First-principles data

Task: estimate the PW91 result for Heusler VMn2Al (Fm-3m) (remark: doubtful).
Answer: net spin moment 0.50 Bohr magnetons per atom
Measurements on it find a saturation moment per atom of 0.485 μB (L21, 5 K).

Q: What does r2SCAN give for CsTiICl2 (P4/mmm)?
A: The net spin moment is 0.40 Bohr magnetons per atom.